Computed values

1. Ti2CoRh (space group P4/mmm, No. 123), (212) face: DFT-r2SCAN surface energy 2.34 J/m2
2. Sc2PdGe (space group Fm-3m, No. 225), (331) face: DFT-r2SCAN surface energy 1.23 J/m2
3. NbRhSi (space group Pnma, No. 62), (001) face: r2SCAN+rVV10 surface energy 3.23 J/m2
4. BaPdGe3 (space group I4mm, No. 107), (103) face: DFT-r2SCAN surface energy 0.79 J/m2
5. Rh5Pt2 (space group C2/m, No. 12), (31-1) face: DFT-r2SCAN surface energy 2.08 J/m2
6. AlSn7O16 (space group Immm), (100) surface: DFT-r2SCAN surface energy 1.06 J/m2
7. Ba2SrIn2O6 (space group I4/mmm, No. 139), (001) face: DFT-r2SCAN surface energy 0.66 J/m2
8. Ba3VO5 (space group I4/mcm, No. 140), (110) face: r2SCAN+U+rVV10 (remark: may be polar) surface energy 0.84 J/m2
9. Co3Ru4 (space group R-3m, No. 166), (10-10) face: DFT-r2SCAN surface energy 2.32 J/m2
10. strontium aluminate (space group Cmcm, No. 63), (111) face: DFT-r2SCAN (remark: perhaps lowered by a distortion) surface energy 0.65 J/m2
11. HgCdTeSe (space group R3m, No. 160), (10-14) face: r2SCAN+rVV10 surface energy 0.35 J/m2
12. C40 chromium disilicide (space group P6222, No. 180), (11-21) face, ISPIN = 1: DFT (LDA) surface energy 2.35 J/m2
13. MgZr6N (space group P-1, No. 2), (010) face: DFT-r2SCAN surface energy 1.39 J/m2
14. Ca2ScPt7As3 (space group I-4m2, No. 119), (001) face: r2SCAN+rVV10 surface energy 1.29 J/m2
15. Cu2SeBr (space group I-42d, No. 122), (103) face: r2SCAN+rVV10 surface energy 0.46 J/m2
16. CaGa(HAsO4)(AsO4)·2H2O (space group P21, No. 4), (001) face: r2SCAN+rVV10 surface energy 0.83 J/m2
17. Pr3SnN (space group Pm-3m, No. 221), (310) face: DFT-r2SCAN surface energy 1.05 J/m2
18. SmMgIn (space group P-62m, No. 189), (20-21) face: DFT-r2SCAN surface energy 1.11 J/m2
19. Y16Zn7CrS32 (space group P-43m, No. 215), (310) face: DFT-r2SCAN (remark: may be polar) surface energy 0.67 J/m2
20. Ca2MgCu2 (space group C2/c, No. 15), (100) face: DFT-r2SCAN surface energy 0.78 J/m2
21. Cu8InGa7O16 (space group C2/m, No. 12), (120) face: DFT-r2SCAN surface energy 0.82 J/m2
22. YMgAu (space group P-62m, No. 189), (20-21) face: DFT-r2SCAN surface energy 1.14 J/m2
23. ScMn4Al8 (space group I4/mmm, No. 139), (100) face: DFT-r2SCAN surface energy 1.59 J/m2
24. La5Ru2 (space group C2/c, No. 15), (100) face: DFT-r2SCAN surface energy 0.70 J/m2